{"formula": "orthorhombic Co3Au3Sn2", "sg": "Pmm2", "case": "keeping the Co3Cu3Sn2 lattice", "xc": "GGA-PBEsol", "near-Fermi-level density of states (DOS, window half-width ≈ 0.2 eV) [states/eV per atom]": 0.770, "spin polarization near EF [%]": -5.06, "largest atomic spin magnetic moment [Bohr magnetons]": 0.136}
{"formula": "GeS", "case": "free-standing 2D crystal, uniaxial strain εyy = +1.6%, y in-plane and ⊥ shortest lattice vector", "xc": "GLLB-SC", "computed electronic band gap [eV]": 2.18}